Simulation summary

Compound, Symmetry, experiment, Theory, Remark, Formation enthalpy [eV atom⁻¹]
Ba₂La₄SO₇, "R3m, rhombohedral", -, DFT (PBEsol), -, -3.05
KAlSiO₄, "I-4, tetragonal", KAlSiO4 (kaliophilite): formation enthalpy -2121.3 kJ/mol (298 K), DFT-LDA, doubtful: it includes the strain energy of another functional's geometry, -3.02
ScInN₂, "P-4m2, tetragonal", -, rSCAN, -, -0.99
GeMoCSn, "P-4m2, tetragonal", -, hybrid DFT (HSE06), -, 0.77